Crystal & Case & Functional & Remark & E(s = 0.81 Å) − E(s = 0) [meV per 4-atom cell] & E(s = 0.93 Å) − E(s = 0) [meV per 4-atom cell] & E(s = 1.03 Å) − E(s = 0) [meV per 4-atom cell] \\
\hline
an SnS-type monolayer of PbGeTe2 (Ge and Te above, Pb and Te below) & uniform polarization reversal at fixed lattice, s is the path length over all atoms & r2SCAN+rVV10 & not checked against measurements & 45.8 & 11.8 & 0.0 \\